Computed values

At the HSE06 level, silver titanate in C2/c shows a calculated electronic band gap of 2.64 eV.

According to DD-r2SCANH with spin-orbit coupling, Ag1 Cu1 Si1 Te4 Zn1 in I-4 has a calculated electronic band gap of 1.44 eV.

According to HSE06, Ho2AlS in Cmcm (remark: 4f levels left out) has a calculated electronic band gap of 0.00 eV.

At the HSE06 level, alpha-germanium telluride in R3m shows a calculated electronic band gap of 0.72 eV. As measured, it has an optical gap of 0.8 eV (crystalline, approximate absorption edge, probably Burstein-shifted above the true gap).

According to HSE06, Ti8Al4C3O in P63/mmc has a calculated electronic band gap of 0.00 eV.

At the DD-r2SCANH with spin-orbit coupling level, Al3 In1 P4 in P-43m shows a calculated electronic band gap of 2.61 eV.

According to HSE06, Mg3MoO6 in R-3 has a calculated electronic band gap of 3.95 eV.

According to HSE06, In2 O6 Sn1 Zn1 in Ibca has a calculated electronic band gap of 2.65 eV.

At the evGW0 level, MgZrN2 in I41/amd shows a calculated electronic band gap of 1.73 eV.

At the HSE06 level, Lu2 Mo4 O15 in P2₁/c shows a calculated electronic band gap of 4.93 eV.

According to r2SCAN+D4, As4Te3Se3 in R3m has a calculated electronic band gap of 0.44 eV. Experiment gives As2Se1.5Te1.5 (alloy, amorphous) an optical gap of 0.94 eV (optical absorption edge).

At the HSE06 level, Ag2 Cd1 Ge1 Se1 Te3 in Cm shows a calculated electronic band gap of 0.63 eV.